Within Stillinger-Weber (force field), orthorhombic ordered Zn0.4Cd0.6S0.4Te0.6 (Imm2) is found to have a Hill-averaged shear modulus G_H of 26.63 GPa, a Young's modulus (Voigt–Reuss–Hill average) of 68.99 GPa, a highest Γ-point phonon frequency of the simulation cell of 410.6 1/cm, an excess enthalpy over a mechanical mixture of Imm2 Cd5S2Te3 and Imm2 Zn5S2Te3 of -1.435 meV atom⁻¹, a ν_VRH of 0.295 and a polycrystalline longitudinal elastic wave velocity v_l of 4.098 km/s.
Within PET-MAD-S 1.6+D3(BJ) (machine-learned potential), rhombohedral Ba2PtSe (R-3m) is found to have a Hill-averaged shear modulus G_H of 23.17 GPa, a Young's modulus (Voigt–Reuss–Hill average) of 58.55 GPa, a second-order elastic constant C11 of 68.71 GPa, a second-order elastic constant C12 of 22.78 GPa, a second-order elastic constant C13 of 30.29 GPa and a second-order elastic constant C33 of 67.54 GPa.
Within PBEsol, monoclinic GePb5Se6 (C2/m) is found to have a Hill-averaged shear modulus G_H of 31.29 GPa, a Young's modulus (Voigt–Reuss–Hill average) of 78.66 GPa, a ν_VRH of 0.257, a polycrystalline longitudinal elastic wave velocity v_l of 3.451 km/s, a v_t (polycrystal) of 1.974 km/s and a Debye temperature from elastic wave velocities of 216.9 K.
tetragonal GeMgV (P4/nmm) was studied in PET-MAD-S 1.6 (machine-learned potential), where its Hill-averaged shear modulus G_H equals 46.99 GPa, its Young's modulus (Voigt–Reuss–Hill average) equals 120.4 GPa, its second-order elastic constant C11 equals 121.0 GPa, its second-order elastic constant C12 equals 98.59 GPa, its second-order elastic constant C13 equals 43.82 GPa and its second-order elastic constant C33 equals 215.7 GPa.